Crystal; Space group; Theory; Result
Ba2PtTiO6; Fm-3m; r2SCAN; "calculated density 7.91 g/cc; formation energy ΔE_cp relative to the most competing phases 19 meV/atom; cohesive energy 5.71 eV per atom"
LaAgO3; Pnma; r2SCAN; "calculated density 6.87 g/cc; formation energy ΔE_cp relative to the most competing phases 58 meV/atom; cohesive energy 5.00 eV per atom"
Ti2Nb; P-3m1; r2SCAN; "calculated density 5.94 g/cc; formation energy ΔE_cp relative to the most competing phases 66 meV/atom; cohesive energy 5.20 eV per atom; total DOS at the Fermi energy 1.51 per eV per atom"
V4WO13; Pm; r2SCAN; "calculated density 4.30 g/cc; formation energy ΔE_cp relative to the most competing phases 25 meV/atom; cohesive energy 5.95 eV per atom"